* rutile germanium dioxide (space group P42/mnm), vacancy-assisted diffusion of substitutional Ti on Ge sites, path: the lowest for long-range travel along one line, charge -4: HSE06 (remark: a rival form or path lies close; not checked against measurements) activation volume for migration (positive when the barrier increases with pressure) 3.3 Å^3, rate of change of the diffusion barrier with equibiaxial tensile strain in the (001) plane -54 meV/%, lowest (signed) strain coefficient of the migration energy among orientations, under uniaxial tension along [100] -126 meV/%, max. dE_m/dε over orientations (uniaxial stress ∥ [100], tensile ε > 0) 97 meV/%
* a-InGaZnO4 (cooling rate 270 K/ps), In atom (bonded to 5 O; 3.78 Å from the defect) at an O vacancy (charge +2; the missing O was bonded to 2 In and 2 Zn; nearest metals In at 2.4 Å, Zn at 2.4 Å, In at 2.4 Å, Zn at 2.5 Å and Zn at 3.2 Å): LAK on r2SCAN geometries (remark: such values missed their lab check, which had only other elements; a learned potential made the glass) ¹¹⁵In quadrupolar coupling constant C_Q 332 MHz
* the gas-phase dissociation AlCl(NHMe) → AlCl + NHMe: r2SCAN-D4//ωB97X-D3(BJ) (remark: not checked against measurements) BDE(0 K) 2.30 eV
* disordered RuO2 layer on Ru(0001), with 3.8 OH per nm² (a model of ruthenium's native oxide), reaction BuSH → SBu* + H* (by S-H scission; BuSH = butanethiol), 1.57 nm² cell, gas at 10 Pa: transition-state theory on optB88-vdW//r2SCAN+rVV10 (remark: r2SCAN+rVV10 missed its lab check on sticking probabilities; its electronic state is in doubt; one patch of a glass that a learned potential made; the product can fall back, so it assumes a further step that takes 1 s) log10(net TOF / s⁻¹) at 150 °C, without competing reactions -2.4, log10(net TOF / s⁻¹) at 250 °C, without competing reactions -2.0, log10(net TOF / s⁻¹) at 350 °C, without competing reactions -3.5, log10(net TOF / s⁻¹) at 450 °C, without competing reactions -5.0
* loss of one Br atom from adsorbed AlBrI to the Al/Sc-terminated Al3Sc(111) surface, leaving AlI* and Br*: rev-vdW-DF2 (remark: this method missed its lab check) transition-state energy relative to the adsorbed reactant 0.16 eV
* PtCl2(CO)2 + SiH4 → PtH(SiH3)Cl2(CO)2 (gas phase, oxidative addition): PW6B95-D3(BJ)//ωB97X-D3(BJ) (remark: the same calculation in ωB97M-V missed its lab check on transition metals' reaction enthalpies) enthalpy of reaction at 298 K 35.4 kJ mol⁻¹
* the reaction cyclo[CH(SiH2)CHCHCHCH]* → cyclo[CH(SiH)CHCHCHCH]* + H* on Si-terminated Mo3Si(110): rev-vdW-DF2 (remark: not checked against measurements) energy change of the surface reaction, each species adsorbed on its own 0.39 eV
* amorphous SiO2 with an areal fluorine density of 4.1 atoms/nm², etch step (*O)2SiF2 + H2O(g) → (*O)SiF2(OH) + *OH (H2O breaking the Si-O back bond), Si site, starting coordination 2 F (1.56, 1.58 Å) + 2 O (1.60, 1.61 Å), rupture of the 1.61 Å bond, lateral cell area 1.45 nm²: r2SCAN+rVV10 (remark: one patch of a glass that a learned potential made; one site of one small amorphous model; the surface is metastable, as it has a lower form) Si-O distance at the transition state (a bond that the reaction forms) 1.76 Å, O-H distance at the transition state (a bond that the reaction forms) 1.24 Å, scissile O–H bond length in the transition structure 1.17 Å, scissile Si–O bond length in the transition structure 1.95 Å, TS imaginary frequency (lower bound) 929 1/cm